Computed values

When Ge at the Ga position (GeGa) in AuGaS2 (space group #9) (1 out of 8) is calculated with DFT (PBEsol), the total spin magnetic moment of the cell is 0.928 μ_B and the max. atomic spin moment ms is 0.149 μ_B.
We ran DFT (PBEsol) on Li at the Be position (LiBe) in Rb3NaBe2F8 (space group #164) (x_Li = 12.5%) and found that its total spin magnetic moment of the cell is 1 μ_B and its max. atomic spin moment ms is 0.336 μ_B.
When vanadium at the Ti position in Zr2TiGeO8 (space group #21) (1 out of 4) is calculated with r2SCAN meta-GGA, the total spin magnetic moment of the cell is 1 μ_B and the max. atomic spin moment ms is 0.815 μ_B.
We ran HSE06 hybrid DFT on Sb substituting for Ni (site 1 of 2) in CaNi4O8 (space group R-3m) (6.25% Sb) and found that its total spin magnetic moment of the cell is 9 μ_B and its max. atomic spin moment ms is 0.947 μ_B.
We ran r²SCAN+D4 on Se at the Br position (SeBr) (6-fold site) in CsLi2BaBr5 (space group #123) (1 out of 20) and found that its total spin magnetic moment of the cell is 1 μ_B and its max. atomic spin moment ms is 0.564 μ_B.
We ran DFT-LDA on Sb at the Zn position (SbZn) (site 2 of 3) in 6H-ZnS (space group #186) (1 out of 18) and found that its total spin magnetic moment of the cell is 1 μ_B and its max. atomic spin moment ms is 0.679 μ_B.
We ran DFT (PBEsol) on Pd at the In position (PdIn) in zinc-blende InP (space group #216) (1 out of 16) (remark: doubtful: the moment doesn't fit the electron count, so bands are partly filled on this k-mesh) and found that its total spin magnetic moment of the cell is 1.666 μ_B and its max. atomic spin moment ms is 0.427 μ_B.
When a neutral Si-site vacancy (VSi) in PuSi2 (space group #191) (36-site supercell) is calculated with HSE06 hybrid DFT (remark: not the ground state; doubtful), the total spin magnetic moment of the cell is 60.6 μ_B.
We ran optB88-vdW on Hf substituting for Ta in K3Ta2BiO9 (space group P-3m1) (1 in 4) (remark: doubtful) and found that its total spin magnetic moment of the cell is 0.211 μ_B and its max. atomic spin moment ms is 0.025 μ_B.
When P at the O position (PO) (site 5 of 7) in Zn3Mo2O9 (space group #11) (1 out of 36) is calculated with r2SCAN meta-GGA, the total spin magnetic moment of the cell is 1 μ_B and the max. atomic spin moment ms is 0.430 μ_B.
We ran TASK on a neutral S-site vacancy (VS) (site 4 of 4) in Hf2PtS4Se2 (space group #156) (36-site supercell) and found that its total spin magnetic moment of the cell is 2 μ_B and its max. atomic spin moment ms is 0.297 μ_B.
We ran r²SCAN+rVV10 on Cd at the Bi position (CdBi) in Bi2Ge3O9 (space group #176) (1 out of 4) and found that its total spin magnetic moment of the cell is 1 μ_B and its max. atomic spin moment ms is 0.163 μ_B.
When a neutral Ga antisite on the Se site (GaSe) (site 5 of 8) in InGa3Al4Se8 (space group #156) (48-site supercell) is calculated with r²SCAN+D4, the total spin magnetic moment of the cell is 1 μ_B and the max. atomic spin moment ms is 0.141 μ_B.
When As at the O position (AsO) (site 1 of 2) in orthorhombic perovskite ScAlO3 (1 out of 24) is calculated with DFT (PBEsol), the total spin magnetic moment of the cell is 1 μ_B and the max. atomic spin moment ms is 0.333 μ_B.
We ran HLE17 on Ni substituting for Si (site 5 of 5) in SiC (space group P3m1) (1 in 35) and found that its total spin magnetic moment of the cell is 2.051 μ_B and its max. atomic spin moment ms is 0.918 μ_B.
When I substituting for Se (site 2 of 3) in Y3CuSiSe7 (space group P63) (1 in 14) is calculated with HSE06 hybrid DFT (remark: doubtful), the total spin magnetic moment of the cell is 0.167 μ_B and the max. atomic spin moment ms is 0.034 μ_B.
When P substituting for S (site 2 of 2) in Cu2B2S3Se (space group C2) (1 in 12) is calculated with DFT-LDA (remark: doubtful: the moment doesn't fit the electron count, so bands are partly filled on this k-mesh), the total spin magnetic moment of the cell is 0.886 μ_B and the max. atomic spin moment ms is 0.286 μ_B.
When a neutral Tl-site vacancy (VTl) in BaTl2Cr2O8 (space group #166) (26-site supercell) is calculated with LDA+U (remark: doubtful), the total spin magnetic moment of the cell is 0.000 μ_B and the max. atomic spin moment ms is 0.000 μ_B.
When a neutral Rh antisite on the Co site (RhCo) in Ti4RhCo (space group #123) (24-site supercell) is calculated with HSE06 hybrid DFT (remark: doubtful), the total spin magnetic moment of the cell is 1.783 μ_B and the max. atomic spin moment ms is 1.583 μ_B.
When Cu at the Si position (CuSi) (site 1 of 2) in SiO2 (space group #72) (1 out of 12) is calculated with DFT (PBEsol), the total spin magnetic moment of the cell is 3 μ_B and the max. atomic spin moment ms is 1.046 μ_B.
When As at the O position (AsO) (5-fold site) in Cs3ReO4 (space group #44) (x_As = 25%) is calculated with WC, the total spin magnetic moment of the cell is 1 μ_B and the max. atomic spin moment ms is 0.544 μ_B.
We ran DD-r²SCANH on Al substituting for Cu in RaCuB2O5 (space group C2) (12.5% Al) and found that its total spin magnetic moment of the cell is 6 μ_B and its max. atomic spin moment ms is 0.797 μ_B.
We ran r²SCAN+rVV10 on Gd at the Mo position (GdMo) in alpha-MoO3 (x_Gd = 25%) and found that its total spin magnetic moment of the cell is 6 μ_B and its max. atomic spin moment ms is 6.749 μ_B.
When a neutral H vacancy in Li2SrAsH (space group Cmcm) (40-atom cell) is calculated with PBEsol+D3(BJ), the total spin magnetic moment of the cell is 1 μ_B and the max. atomic spin moment ms is 0.025 μ_B.
We ran HLE17 on N substituting for O in Cs2PuO2Cl4 (space group C2/m) (12.5% N) and found that its total spin magnetic moment of the cell is 9.023 μ_B and its max. atomic spin moment ms is 3.558 μ_B.
When a neutral As-on-Ga antisite (site 1 of 6) in Ga8As5Sb3 (space group Pmm2) (32-atom cell) is calculated with AM05, the total spin magnetic moment of the cell is 0.001 μ_B and the max. atomic spin moment ms is 0.000 μ_B.
When Au at the Y position (AuY) (site 1 of 2) in cubic Y2O3 (space group #206) (1 out of 16) is calculated with r2SCAN meta-GGA, the total spin magnetic moment of the cell is 2 μ_B and the max. atomic spin moment ms is 0.839 μ_B.
When Er at the Bi position (Er_Bi) in tetragonal zircon BiVO4 (space group #141) (1 out of 6) is calculated with DFT (PBEsol), the total spin magnetic moment of the cell is 3 μ_B and the max. atomic spin moment ms is 2.867 μ_B.
When a neutral Bi-site vacancy (VBi) (site 2 of 4) in Bi4Sb2SeTe8 (space group #156) (45-site supercell) is calculated with r²SCAN+rVV10 (remark: doubtful: the moment doesn't fit the electron count, so bands are partly filled on this k-mesh), the total spin magnetic moment of the cell is 1.193 μ_B and the max. atomic spin moment ms is 0.155 μ_B.
When Ga at the Te position (GaTe) in smirnite (Bi2TeO5) (1 out of 4) is calculated with r²SCAN+D3(BJ), the total spin magnetic moment of the cell is 1 μ_B and the max. atomic spin moment ms is 0.180 μ_B.
When Li at the Zr position (LiZr) in reidite (ZrSiO4) (space group #88) (1 out of 8) is calculated with DFT (PBEsol), the total spin magnetic moment of the cell is 3 μ_B and the max. atomic spin moment ms is 0.228 μ_B.
We ran r2SCAN meta-GGA on Zn at the vanadium position (Zn_V) (site 3 of 3) in BaV3O8 (space group #11) (1 out of 12) and found that its total spin magnetic moment of the cell is 1 μ_B and its max. atomic spin moment ms is 0.377 μ_B.